Computed values

Q: What does HSE06 on r2SCAN geometries give for a Zn atom (bonded to 4 O; 2.36 Å from the defect) at an O vacancy with one H 4.4 Å away (charge +1; as H on metal; the missing O was bonded to 2 Ga and 1 Zn; the metals nearest to the vacant site are Ga at 1.8 Å, Ga at 2.0 Å, Zn at 2.7 Å, Zn at 2.9 Å and Zn at 3.2 Å) in melt-quenched amorphous InGaZnO4 (quench rate 3 K/ps) (remark: such values missed their lab check; a learned potential made the glass)?
A: The quadrupole coupling C_Q of ⁶⁷Zn is 34.2 MHz.